{"compound": "HBr/AlN(10-10) (4.3 molecules nm⁻² adsorbed on the clean surface)", "system": "removal of one surface atom as AlBr3(g), 0.93 nm² cell", "method": "RPBE//r²SCAN+rVV10", "remark": "not checked against measurements; an upper bound", "ΔE_rem (minimum over sites found, any ligands supplied by the surface) [eV]": 5.41}
{"compound": "h-BN-like AlN with 8.33% La substitution on the cation sublattice, layers constrained to be planar", "system": "clamped to the wurtzite phase's (0001) plane at +1% biaxial strain, one quasi-random Al44La4N48 cell", "method": "r²SCAN+rVV10", "cell volume per cation [Å^3]": 20.73, "c/a ratio": 1.446, "average in-plane stress (positive = tensile, negative = compressive) [GPa]": -19.9}
{"compound": "clean C54-TiSi2(001) surface", "system": "inhibitor layer of ethanol (bound by EtOH → C2H5O* + H*), 1.57 nm² cell", "method": "RPBE//r²SCAN+rVV10", "remark": "r2SCAN+rVV10 missed its lab check on layers' densities and losses; the slab has a lower form", "reaction energy per molecule for raising the grafting density from 0 to 0.6 nm⁻² [eV]": -1.34, "reaction energy per molecule for raising the grafting density from 0.6 to 1.3 nm⁻² [eV]": -1.29, "reaction energy per molecule for raising the grafting density from 1.3 to 1.9 nm⁻² [eV]": -0.96, "reaction energy per molecule for raising the grafting density from 1.9 to 2.6 nm⁻² [eV]": -0.92, "reaction energy per molecule for raising the grafting density from 2.6 to 3.2 nm⁻² [eV]": -0.89, "reaction energy per molecule for raising the grafting density from 3.2 to 3.8 nm⁻² [eV]": -1.00}
{"compound": "GaN", "space_group": "P6_3mc, hexagonal", "system": "interstitial Li at the threading mixed (a+c) dislocation, Burgers vector 1/3⟨11-23⟩, line along [0001], glide plane (1-100), lowest core structure found, one defect per 10.4 Å of line", "method": "r²SCAN", "remark": "this method missed its lab check in Si; may not be converged with the cell's size; the clean core glided as it trapped holes", "defect–dislocation interaction energy, attraction counted as positive, Fermi energy 0.5 eV above the valence band edge [eV]": 1.60, "defect–dislocation interaction energy, attraction counted as positive, Fermi energy 1.99 eV above the valence band edge [eV]": 2.52}
{"compound": "initially bare Ru(0001), then modified (added O: 4.0 per nm²)", "system": "recoil ejection of O from the surface, kick along the outward normal to the O atom, which has 3 O-Ru bonds to the surface and is outermost, 0.76 nm² cell at 0 K", "method": "r²SCAN molecular dynamics", "remark": "this method missed its lab check on differences between elements' cohesive energies", "minimum recoil energy for ejection [eV]": 6.29, "threshold recoil energy divided by the unrelaxed removal energy": 1.03}
{"compound": "amorphous SiO2 with 4.1 OH/nm²", "system": "band of the antisymmetric Si-O stretch of O bonded to two Si (one mode per cell) at the reacting site after the step O-H* + SiCl4 → O-SiCl3* + HCl, 1.5 nm² cell", "method": "GGA-PBEsol", "remark": "not checked against measurements; one small patch, and a learned potential made the glass; the product may have lower forms; rough, from few k-points", "IR intensity per cell summed over both in-plane directions [km/mol]": 310}
{"compound": "gas-phase ligand exchange Ir(acac)(CO)2 + AlI3 → IrI(CO)2 + Al(acac)I2", "system": "acac: acetylacetonate", "method": "PBE0-D3(BJ) on a saddle from the learned potential OrbMol-v2", "remark": "not checked against measurements; DFT didn't confirm this saddle", "relative electronic energy of the singlet TS for step 2 of 2 (separated reactants taken as zero) [kJ mol⁻¹]": -126.0}
{"compound": "the Σ21 (4-21)[11-2] symmetric tilt grain boundary in rock-salt ZrN", "method": "GGA-PBEsol", "remark": "not checked against measurements", "separation work [J/m²]": 2.75}
{"compound": "SiH3 adsorbed at the bare (0001) face of α-Al2O3", "system": "coverage 0.73 per nm², intact", "method": "ωB97M-V//r²SCAN+rVV10", "remark": "not checked against measurements; at best metastable, as a reacted form is lower in r2SCAN+rVV10", "electronic adsorption energy ΔE_ads, exothermic negative [eV]": -0.93}
{"compound": "dissociative electron attachment to gas-phase AlF2Br yielding AlF2⁻ + Br", "method": "B2GP-PLYP-D3(BJ)//ωB97X-D3(BJ)", "remark": "not checked against measurements", "0 K thermochemical limit for the reaction [eV]": 2.34}
{"compound": "third transition state in the aqueous cleavage of the Si-N bond of Si(NH2)2(OH)-NHSiH3 (a cluster model of silicon nitride) by H2O2 (keeping its O-O bond)", "system": "3 further explicit waters, etchant at 1 mol/L, associative path; at this point: H transfer", "method": "B3LYP-D4/C-PCM", "Si–N distance to the leaving group [Å]": 1.997, "abs(ν_imag) [1/cm]": 557}
{"compound": "tetragonal ZrO2 (P42/nmc) whose cation sites are 6.25% La and 6.25% Y and whose O sites are 3.12% vacant for charge compensation", "system": "stress-free, one quasi-random Zr28La2Y2O62 cell", "method": "r²SCAN+rVV10", "cell volume per cation [Å^3]": 34.28}
{"compound": "bulk SnF4", "space_group": "I4/mmm", "system": "etch reaction SnF4(s) + 4 CH4(g) → Sn(CH3)4(g) + 4 HF(g)", "method": "rev-vdW-DF2//r²SCAN+rVV10", "remark": "only r2SCAN+rVV10 has a lab check's verdict", "overall reaction energy per atom removed [eV]": 4.49}
{"compound": "amorphous phase of InGaZnO4", "system": "reaction Zn-O + H2O → Zn-OH + H-O of one molecule with one Zn-O bond, lowest found in a search over such bonds", "method": "PBE0-D3(BJ) on r²SCAN+rVV10 geometries", "remark": "the same calculation in r2SCAN+rVV10 missed its lab check on reaction energies; a learned potential made the glass; the search is unsure in glasses with a metal; includes a lasting rearrangement of the glass", "energy of reaction from the separated gas molecule and glass, negative when energetically favored [eV]": -0.54}
{"compound": "carbon ingress at the Al/Rh-terminated (110) face of RhAl", "system": "1.3 C atoms/nm², from its most stable site on the surface to that up to 2.15 Å deep", "method": "rev-vdW-DF2", "remark": "not checked against measurements; a lower route may have been missed", "Ea (overall, without ZPE) [eV]": 1.00, "ZPE(TS) − ZPE(IS) [eV]": -0.01, "pre-exponential factor k0 of the rate coefficient at 300 °C [s⁻¹]": 3.7e+12}
{"compound": "GeH2Cl⁺ + H + 2e⁻ channel in electron ionization of gaseous GeH3Cl", "method": "PBE0-D3(BJ)//ωB97X-D3(BJ)", "remark": "not checked against measurements", "0 K thermochemical limit for the reaction [eV]": 11.39}
{"compound": "O vacancy with added N near the interface of amorphous HfO2 on monolayer WSe2", "system": "2.0 Å into the amorphous HfO2 from interface 1", "method": "HISS", "remark": "one site in one model; the defect moves or rebonds away from this site; includes a wider rearrangement of the stack; a lower structure may be missing; not checked against measurements", "binding energy (positive if bound) relative to a free N atom (Fermi level at the VBM of monolayer WSe2) [eV]": 2.82, "binding energy (positive if bound) relative to a free N atom (Fermi level at mid-gap of monolayer WSe2) [eV]": 5.11, "binding energy (positive if bound) relative to a free N atom (Fermi level at the CBM of monolayer WSe2) [eV]": 7.84}
{"compound": "gaseous SnMe3(OPh)", "system": "name: trimethyl(phenoxo)tin", "method": "ωB97X-D3(BJ)", "zero-point energy EZP [eV]": 5.554}
{"compound": "amorphous In-Ga-Zn-O (In:Ga:Zn = 1:1:2)", "system": "O atom (neighbours Zn at 1.96 Å (which has 3 O), Zn at 2.07 Å (5 O), In at 2.11 Å (5 O), Zn at 2.16 Å (5 O), In at 2.63 Å (6 O); 2.66 Å from the defect) at interstitial H (charge -1; as H on metal; nearest metals Zn at 1.7 Å, Zn at 1.7 Å, Zn at 2.7 Å, In at 2.9 Å and Zn at 3.0 Å)", "method": "LAK ΔSCF on r²SCAN geometries", "remark": "not checked against measurements; a learned potential made the glass; usually not the lowest form at this charge; without the cell's charged background, about 0.2 eV higher per unit of positive charge", "ΔEB(O 1s) with respect to the pristine-film O average [eV]": -0.25}
{"compound": "pair of neutral Ni and Zn atoms in vacuum", "system": "lowest electronic state found, relative to the separate atoms", "method": "scalar-relativistic ωB97M-V", "remark": "not checked against measurements", "potential energy of interaction with the atoms 0.25 Å apart [eV]": 8791.2, "potential energy of interaction with the atoms 0.3 Å apart [eV]": 5707.0, "potential energy of interaction with the atoms 0.35 Å apart [eV]": 3910.0, "potential energy of interaction with the atoms 0.4 Å apart [eV]": 2631.2, "potential energy of interaction with the atoms 0.45 Å apart [eV]": 1805.9, "potential energy of interaction with the atoms 0.5 Å apart [eV]": 1275.4}
{"compound": "Al-doped InGaZnO4 (R3m, 11.1% of Ga sites substituted, 1.4×10²¹ cm⁻³)", "system": "crystal with Ga and Zn in separate layers, periodic array of neutral dopants, at the undoped r2SCAN lattice, no spin-orbit coupling", "method": "LAK on r²SCAN geometries", "remark": "the same calculation in HSE06 missed its lab check", "calculated change in Eg with doping (host-like valence edge to host-like conduction edge) [eV]": 0.050}
{"compound": "Zr3O", "space_group": "P6322", "system": "r2SCAN structure", "method": "LAK", "mean Fermi velocity vF [×10⁵ m/s]": 2.76}
{"compound": "clean (100) surface of MgO", "system": "Cl atom (bonded to Al) of intact adsorbed AlCl3, coverage 0.71 per nm²", "method": "r²SCAN ΔSCF on r²SCAN+rVV10 geometries", "remark": "not checked against measurements", "Cl 2p3/2 core-level shift with respect to Al-bound Cl in gaseous AlCl3 [eV]": -2.65, "initial-state Cl 2p3/2 chemical shift referenced to Al-bonded Cl in the free AlCl3 molecule [eV]": -1.63, "Cl 2p3/2 final-state shift (screening part only) vs. Al-bonded Cl in AlCl3(g) [eV]": -1.02}
{"compound": "pristine cobalt (0001) substrate", "system": "I atom (bonded to 3 Co of the surface) of reacted EtI (split into C2H5 (on Co) and I (on Co)), coverage 1.19 per nm²", "method": "r²SCAN ΔSCF on r²SCAN+rVV10 geometries", "remark": "not checked against measurements; other products may be lower", "core-level I 3d5/2 binding-energy shift (relative to I bonded to C in gaseous EtI, after adding the adsorbate-free surface's work function) [eV]": -1.66, "initial-state part of the I 3d5/2 shift (relative to I bonded to C in gaseous EtI, after adding the adsorbate-free surface's work function) [eV]": 1.48, "final-state (screening) part of the I 3d5/2 shift (relative to I bonded to C in gaseous EtI, after adding the adsorbate-free surface's work function) [eV]": -3.14}
{"compound": "Ru atom occupying an Ta site in amorphous Ta2N", "system": "mean over sites", "method": "RPBE on r²SCAN geometries", "remark": "not checked against measurements; a learned potential made the glass", "ΔE_sub, reference: bulk Ru, bulk Ta [eV]": 1.00}
{"compound": "aqueous [Co(H2P2O7)(H2O)4]", "system": "octahedral, quartet, ligand bound by 2 phosphoryl O, protonated at phosphoryl O ×2; ligand, in any protonation state: pyrophosphate", "method": "ωB97M-V/SMD//B3LYP-D4 with 12 explicit outer waters", "sum of IAO charges on the outer-shell water molecules [e]": 0.26}
{"compound": "gas-phase dissociation TaCl5(PMe3) → TaCl4(PMe3) + Cl", "method": "r²SCAN-D4//ωB97X-D3(BJ)", "remark": "not checked against measurements", "dissociation energy at 0 K [eV]": 3.85}
{"compound": "surface reaction Al(C2H5)Br_ads → AlBr_ads + C2H5_ads on Al3Ta(110), Al termination", "method": "RPBE//rev-vdW-DF2", "remark": "the saddle has no imaginary mode on a rigid slab", "intrinsic activation energy of the surface step, from the adsorbed reactant [eV]": 0.80}
{"compound": "amorphous oxide of Ga and Zn in the atomic ratio 2:1", "system": "O atom (bonded to 2 Ga and 1 Zn; 3.68 Å from the defect) at an O vacancy holding one H (charge +1; as H on metal; the missing O was bonded to 2 Ga and 1 Zn; nearest metals Ga at 1.8 Å, Zn at 2.0 Å, Ga at 2.5 Å, Zn at 3.1 Å and Ga at 3.3 Å)", "method": "HSE06 on r²SCAN geometries", "remark": "such values missed their lab check; a learned potential made the glass", "electric quadrupole coupling constant C_Q of the O-17 nucleus [MHz]": 5.21}
{"compound": "Zn2Sc", "space_group": "P6_3/mmc, hexagonal", "method": "rev-vdW-DF2", "remark": "not checked against measurements", "E_f [eV atom⁻¹]": -0.36}
{"compound": "amorphous In-Ga-Zn oxide (In:Ga:Zn = 1:1:4)", "system": "O atom (bonded to 2 In and 2 Zn; to 2 In and 1 Zn without the defect; 3.97 Å from the defect) at an O vacancy holding two H (charge +2; as one H on metal and a hydroxyl; the missing O was bonded to 2 Ga and 1 Zn; nearest metals Ga at 1.8 Å, Zn at 1.9 Å, Ga at 2.0 Å, Ga at 3.2 Å and Ga at 3.4 Å)", "method": "LAK on r²SCAN geometries", "remark": "such values missed their lab check; a learned potential made the glass", "electric quadrupole coupling constant C_Q of the O-17 nucleus [MHz]": -1.87}
{"compound": "a-Si3N4 with an areal density of 4.3 per nm² for NH2 and 4.3 per nm² for NH", "system": "bis(cyclopentadienyl)ruthenium adsorbed on a full inhibitor layer of acetic acid (bound by AcOH + NH2* → C2H3O2* + NH3; 4.3 per nm²), less one molecule per cell,, 1.16 nm² cell", "method": "transition-state theory on HSE06-D3(BJ)//r²SCAN+rVV10", "remark": "not checked against measurements; one patch of a glass that a learned potential made; the slab has a lower form; with estimated vibrations", "activation energy of non-dissociative desorption at 250 °C (Arrhenius) [eV]": 0.74, "lg(k_des/s⁻¹), molecular desorption, T = 150 °C": 7.4, "lg(k_des/s⁻¹), molecular desorption, T = 250 °C": 9.1, "lg(k_des/s⁻¹), molecular desorption, T = 350 °C": 10.3}